Computed values

compound  symmetry  method  real part of the dielectric function at 633 nm  optical dielectric constant (imaginary part, 633 nm)
HfS4Sc2  Cmmm  r2SCAN meta-GGA  0.11  1.9